formula & symmetry & case & functional & remark & heat of formation [eV atom⁻¹] & measured \\
\hline
NbTa$_{2}$P$_{3}$ & P-62m & - & RPBE & doubtful: it includes the strain energy of another functional's geometry & -0.38 & - \\
Hf$_{2}$CS MAX phase & - & - & MACE-MPA-0 (machine-learned potential) & - & -1.38 & - \\
ordered GeS$_{0.5}$Se$_{0.5}$ & Pmn2$_{1}$ & - & PBE & doubtful: it includes the strain energy of another functional's geometry & -0.23 & - \\
TiSc$_{2}$BaO$_{6}$ & R32 & - & PBE & - & -3.06 & - \\
Bi$_{3}$NiPt$_{2}$Lu$_{3}$ & Imm2 & - & PET-OMat-S (machine-learned potential) & - & -0.85 & - \\
Ga2SeS & P-6m2 & - & PBE+D4 & - & -0.62 & - \\
CoDyGa$_{3}$ & Pm-3m, no. 221 & - & PBE & - & -0.49 & - \\
ordered InTe$_{0.5}$Se$_{0.25}$S$_{0.25}$ & P3m1 & - & r²SCAN+D3(BJ) & doubtful: it includes the strain energy of another functional's geometry & -0.54 & - \\
ScLaB$_{2}$Te$_{6}$ & R-3 & - & MACE-MPA-0 (machine-learned potential) & doubtful: it relaxed to a cell whose proportions differ from the given one's by over 8% & -0.42 & - \\
BiSbSe$_{3}$ & R3m & - & PET-MAD-S 1.6+D3(BJ) (machine-learned potential) & - & -0.37 & - \\
Ag$_{2}$CsSbTe$_{4}$ & I-42m & - & PET-OMAD-S (machine-learned potential) & - & -0.15 & - \\
SnEu$_{2}$O$_{4}$ & P4$_{2}$/ncm & - & PBE+U & - & -2.75 & - \\
MoW$_{2}$TaSe$_{8}$ & P3m1 & - & PBE+D3(BJ) & - & -0.64 & - \\
bismuth antimonide (BiSb) & P6$_{3}$mc & - & AM05 & - & 0.14 & - \\
ordered In$_{0.5}$Ga$_{0.25}$Al$_{0.25}$Sb & P-42m & - & MACE-MPA-0 (machine-learned potential) & - & -0.14 & - \\
Ba3In2O3S3 & Imm2 & - & MACE-MPA-0 (machine-learned potential) & - & -1.74 & - \\
PbGeAs$_{2}$ & R3m & - & revPBE+D3(BJ) & - & 0.20 & - \\
Rb2Mg5Sn3 & I4/mmm & - & rSCAN & doubtful: it includes the strain energy of another functional's geometry & -0.25 & - \\
IrRuO$_{4}$ & P2$_{1}$/c & - & vdW-DF & doubtful: it includes the strain energy of another functional's geometry & -1.04 & - \\
anti-NiAs-type niobium nitride & - & initialized in the NiAs-type phase & PBE & - & -0.98 & NbN (phase not stated): formation enthalpy -246.86 kJ/mol (298 K) \\
PbZrSe$_{4}$ & P-3m1 & - & PBE+D3(BJ) & - & -0.68 & - \\
CaBe$_{3}$O$_{4}$ & I-42m & - & PBE & - & -2.50 & - \\
NbTa$_{2}$VS$_{8}$ & Pmmm & - & LDA & doubtful: it includes the strain energy of another functional's geometry & -1.01 & - \\
In$_{3}$PAsBi & Imm2 & - & MACE-MPA-0 (machine-learned potential) & - & -0.12 & - \\